| Crystal | Space group | Theory | Remark | Result | experiment |
|---|---|---|---|---|---|
| Y2RuSi | P2_1/m | r²SCAN | - | absorption of a small sphere in water (400 to 700 nm) 17 μm²/μm³; absorption of a small sphere in water (700 to 1350 nm) 5.4 μm²/μm³ | - |
| Ba4CoI2O12 | R-3m | r²SCAN | - | electron density of states mass 0.53 m_e; effective density of conduction states at 300 K 9.7e+18 per cm³; distance to the next conduction band of its spin 0.28 eV; hole mass 11 m_e; hole density of states mass 9.6 m_e; effective density of valence states at 300 K 7.4e+20 per cm³ | - |
| BaYOsO6 | P312 | r²SCAN | - | nearest neighbours (Os–O) 1.89 Å; nearest neighbours (Y–O) 2.24 Å; nearest neighbours (Ba–O) 2.70 Å | - |
| HfNiPdZn | F-43m | r²SCAN | - | reflectance (450 nm) 39 %; reflectance (550 nm) 40 %; reflectance (633 nm) 41 %; reflectance (650 nm) 42 % | - |
| Pd6SiAs2 | P-62m | r²SCAN | - | elastic constant (C11) 222 GPa; elastic constant (C12) 161 GPa; elastic constant (C13) 144 GPa; elastic constant (C33) 173 GPa; elastic constant (C44) 52.9 GPa | - |
| Sr3ScBi3 | C2/m | r²SCAN+rVV10 | - | mean Bader basin volume (Sr) 23.7 Å³; mean Bader basin volume (Sc) 14.1 Å³; mean Bader basin volume (Bi) 61.9 Å³ | - |
| Ca2CrTa2O8 | P-1 | r²SCAN+U | - | shear modulus 41.5 GPa; Young's modulus 109 GPa; Poisson ratio 0.31; density 6.25 g/cm³; hydrostatic bulk modulus 80.6 GPa; universal anisotropy index 2.6 | - |
| C14H21N3OS | P-1 | r²SCAN+rVV10 shifted to the HSE06 gap | - | refractive index at 589 nm (at 21° from c) 1.65; refractive index at 589 nm (at 30° from a) 1.78; refractive index at 589 nm (at 35° from b) 1.80 | - |
| Na4Er3BiS8 | R-3m | r²SCAN | - | hole mass (in the ab plane) 0.96 m_e; hole mass (along c) 4.8 m_e | - |
| HfPd8Sb2 | Immm | r²SCAN | - | permittivity at 633 nm (ε1) -1.1; permittivity at 633 nm (ε2) 22 | - |
| KFeIrO6 | C2 | HSE06 | - | sizes of the largest moments within atomic spheres (Fe) 3.22 μB; sizes of the largest moments within atomic spheres (Ir) 0.67 μB; sizes of the largest moments within atomic spheres (O) 0.11 μB | - |
| Na3InAs2 | P21/c | r²SCAN shifted to the HSE06 gap | - | refractive index at long wavelengths 3.10; electronic permittivity 9.60; refractive index at 589 nm 3.72; birefringence at long wavelengths 0.110; birefringence at 589 nm 0.282; onset of direct absorption at 1 per μm 0.97 eV | - |
| Y4RhIn | F-43m | r²SCAN | - | volume 26.7 Å³/atom | - |
| K3Cu8S6 | C2/m | r²SCAN | - | shear modulus 18.0 GPa; Young's modulus 47.6 GPa; Poisson ratio 0.32; density 4.36 g/cm³; hydrostatic bulk modulus 41.6 GPa; universal anisotropy index 1.3 | density = 4.24 g/cm³ (monoclinic, X-ray density) |
| Ba4Pd3Si | Pmm2 | r²SCAN | - | mean Bader basin volume (Ba) 30.8 Å³; mean Bader basin volume (Pd) 32.7 Å³; mean Bader basin volume (Si) 32.1 Å³ | - |
| CaNiGe | P2_1/c | r²SCAN | - | mean Bader basin volume (Ca) 14.2 Å³; mean Bader basin volume (Ni) 18.6 Å³; mean Bader basin volume (Ge) 24.9 Å³ | - |
| Ti2TaS6 | P-31m | r²SCAN+rVV10 | - | interband ε2 (0.5 eV) 0.19; interband ε2 (0.75 eV) 0.61; interband ε2 (1 eV) 7.3; interband ε2 (1.25 eV) 8.4; interband ε2 (1.5 eV) 9.6; interband ε2 (2 eV) 12 | - |
| Mn8N | I4/mmm | r²SCAN | - | density 6.15 g/cm³ | - |
| BaHgF6 | R-3m | r²SCAN | - | volume 15.6 Å³/atom | - |
| Na2H4TeO6 | C2/c | r²SCAN+rVV10 shifted to the HSE06 gap | - | refractive index at long wavelengths 1.63; electronic permittivity 2.65; refractive index at 589 nm 1.65; birefringence at long wavelengths 0.035; birefringence at 589 nm 0.035; Abbe number 52 | - |
| NbReSi | P-62m | r²SCAN | - | reflectance (450 nm) 54 %; reflectance (550 nm) 56 %; reflectance (633 nm) 52 %; reflectance (650 nm) 51 % | - |
| Ni12GeB5 | Immm | r²SCAN | - | interband ε2 (0.5 eV) 122; interband ε2 (0.75 eV) 78; interband ε2 (1 eV) 45; interband ε2 (1.25 eV) 31; interband ε2 (1.5 eV) 27; interband ε2 (2 eV) 20 | - |
| MgMnInO4 | P4_122 | r²SCAN+U | - | magnetic moment 0.00 μB/atom | - |
| MgRh4Ge6 | I-42m | r²SCAN | - | nearest neighbours (Rh–Ge) 2.39 Å; nearest neighbours (Mg–Rh) 2.92 Å | - |
| Sc2TiSe4 | C2/m | r²SCAN shifted to the HSE06 gap | - | refractive index at long wavelengths 3.19; electronic permittivity 10.2; refractive index at 589 nm 2.65; birefringence at long wavelengths 0.551; birefringence at 589 nm 0.344; onset of direct absorption at 1 per μm 1.46 eV | - |
| Sc3Zr3IrTe2 | P-62m | r²SCAN | - | unscreened plasma energy of free electrons 2.89 eV; least unscreened plasma energy over polarisations 1.76 eV; lowest plasmon 16.32 eV; plasmonic quality −ε1/ε2 at 633 nm 0.05; sunlight absorbed by an opaque piece 45 %; daylight through a 10 nm film 30 % | - |
| Fe3Co | Cmcm | r²SCAN | - | elastic constant (C44) 75.6 GPa; elastic constant (C55) 128 GPa; elastic constant (C66) 131 GPa | - |
| TlBi2FeO6 | P2_1/c | r²SCAN+U | - | magnetic moment 0.00 μB/atom | - |
| InTe2O5F | C222_1 | HSE06 | - | calculated band gap 4.63 eV | - |
| YMnCuGe2 | I-4m2 | r²SCAN | - | electrons per atom (filled shells, Y 4d) 2.1; band centre from the Fermi level (filled shells, Y 4d) -2.80 eV; electrons per atom (filled shells, Mn 3d) 5.7; band centre from the Fermi level (filled shells, Mn 3d) -3.06 eV; electrons per atom (filled shells, Cu 3d) 9.7; band centre from the Fermi level (filled shells, Cu 3d) -3.54 eV | - |
| Na5Pr4Si4O16F | I-4 | r²SCAN | - | hole mass (in the ab plane) 28 m_e; hole mass (along c) 6.8 m_e | - |
| ScHfZrIn | P4/nmm | r²SCAN | metallic, and in good metals electrons carry most of the heat | bulk over shear modulus 1.93; longitudinal sound speed 4.31 km/s; transverse sound speed 2.39 km/s; mean sound speed 2.66 km/s; Debye temperature 281 K; minimum lattice thermal conductivity 0.64 W/(m K) | - |